Simulation summary

scandium-doped wurtzite ZnO (8.33% of the cation sites) with 4.17% compensating cation vacancies, zero stress, one Zn42Sc4O48 special quasirandom structure (SQS), single-domain
functional: r²SCAN
remark: not checked against measurements
C11: 186 GPa
C12: 117 GPa
C13: 97 GPa
C33: 154 GPa
C44: 38 GPa

polar orthorhombic ZrO2 (space group 29) with cation-site Tb at 18.8% and compensating O vacancies on 4.69% of the O sublattice, cell and ions relaxed to zero stress, single Zr26Tb6O61 SQS cell, single-domain state, 1 along the long axis, 3 along P measured from the fluorite phase
functional: HSE
remark: not checked against measurements; the polar phase is strongly distorted; a more distorted form of the stress-free polar phase is lower
C11: 296 GPa
C22: 372 GPa
C33: 372 GPa
C23: 127 GPa
C13: 91 GPa
C12: 118 GPa

polar orthorhombic ZrO2 (space group 29) with cation-site Pr at 12.5% and compensating O vacancies on 3.12% of the O sublattice, cell and ions relaxed to zero stress, single Zr28Pr4O62 SQS cell, single-domain state, 1 along the long axis, 3 along P measured from the fluorite phase
functional: r²SCAN
remark: not checked against measurements; the polar phase is strongly distorted
C11: 287 GPa
C22: 378 GPa
C33: 364 GPa
C23: 130 GPa
C13: 88 GPa
C12: 113 GPa

cation-codoped polar orthorhombic HfO2 containing Al (3.12% of cation sites) and P (3.12% of cation sites), cell and ions relaxed to zero stress, single Hf30AlPO64 SQS cell, single-domain state, 1 along the long axis, 3 along P measured from the fluorite phase
functional: HSE
remark: not checked against measurements; a more distorted form of the stress-free polar phase is lower
C11: 281 GPa
C22: 371 GPa
C33: 377 GPa
C23: 126 GPa
C13: 81 GPa
C12: 106 GPa

wurtzite-type ZnS with magnesium substituted on 50% of the cation sites, zero stress, one Zn24Mg24S48 special quasirandom structure (SQS), single-domain
functional: r2SCAN+rVV10
remark: not checked against measurements
C11: 106 GPa
C12: 57 GPa
C13: 47 GPa
C33: 116 GPa
C44: 23 GPa

polar orthorhombic (Pca21) Hf0.75Zr0.25O2 with Ba on 6.25% of the cation sites and compensating vacancies on 3.12% of the O sites, stress-free, one quasi-random Hf23Zr7Ba2O62 cell, single domain, axis 1 the long one and 3 along the polarization as counted from fluorite
functional: r2SCAN+rVV10
remark: not checked against measurements
C11: 359 GPa
C22: 333 GPa
C33: 342 GPa
C23: 109 GPa
C13: 105 GPa
C12: 131 GPa

polar orthorhombic (space group No. 29) Hf0.5Zr0.5O2 co-substituted with Gd (12.5% of cation sites) and Si (6.25% of cation sites) plus compensating O-site vacancies (3.12% of O sites), cell and ions relaxed to zero stress, single Hf13Zr13Gd4Si2O62 SQS cell, single-domain state, 1 along the long axis, 3 along P measured from the fluorite phase
functional: r²SCAN
remark: not checked against measurements; a more distorted form of the stress-free polar phase is lower
C11: 279 GPa
C22: 349 GPa
C33: 333 GPa
C23: 109 GPa
C13: 83 GPa
C12: 108 GPa